Calculated properties

Formula	Case	Theory	Remark	Binding energy of 2 F relative to free atoms (positive = bound), in charge state +2 before and after [eV]	Binding energy of 2 F relative to free atoms (positive = bound), in charge state 0 before and after [eV]	Binding energy (positive if bound) relative to 2 free F atoms (Fermi level at the VBM of orthorhombic HfO2) [eV]	Binding energy (positive if bound) relative to 2 free F atoms (Fermi level at mid-gap of orthorhombic HfO2) [eV]	Binding energy (positive if bound) relative to 2 free F atoms (Fermi level at the CBM of orthorhombic HfO2) [eV]
O vacancy with 2 F atoms added near the interface between orthorhombic HfO<sub>2</sub>(100) and amorphous SiO<sub>2</sub>	at a depth of 0.3 Å in orthorhombic HfO<sub>2</sub>, measured from interface 1	r2SCAN	one site in one model; not checked against measurements	6.27	10.94	6.27	9.94	9.69